According to hybrid DFT (HSE06), AlIr$_6$Mg$_5$ (Immm) has a density of electronic states g(E) within roughly 0.4 eV on either side of the Fermi level of 0.387 states/eV per atom.
At the LAK level, KBaGeO3F (P-6m2) shows a volume per atom of 22 Å³ per atom.
At the MS0 level, SnPbLi$_2$ (F$\bar{4}$3m) shows a heat of formation of -0.2 eV atom⁻¹.
According to PET-OMat-S (machine-learned potential), Co$_2$HfMg (Fm$\bar{3}$m) has a bulk elastic modulus of 136 GPa.